reaction RhF6* → RhF5* + F* on Si-terminated MnP-type RhSi(011) (axes b < a < c) precovered with 10.1 F per nm², 1.58 nm² cell
functional: rev-vdW-DF2
remark: the layer has a lower arrangement that the search missed; the saddle has no imaginary mode on a rigid slab; a structure isn't fully relaxed; the surface itself rearranges; the layer rearranges into a higher form than its reference, and a lower one may exist; may include a further rebuilding of the surface
rhodium-fluorine distance in the activated complex (bond being broken): 2.33 Å
total net Bader charge of the adsorbed species in the TS geometry: -2.62 e
zero-point energy contribution to the forward activation barrier: -0.03 eV